When [Sn(C2H7NO)(OH)(H2O)]⁺(aq) (distorted seesaw, singlet, ligand bound by 1 alcohol OH and 1 amine N, protonated at coordinated alcohol O; ligand, in any protonation state: ethanolamine) is calculated with ωB97M-V/SMD//B3LYP-D4 with no outer waters, the Wiberg bond order from Sn to the ligand's amine N is 0.44, the Wiberg bond order from Sn to the ligand's alcohol OH is 0.21, the Wiberg bond order from Sn to hydroxide is 0.66 and the Wiberg bond order from Sn to water is 0.22.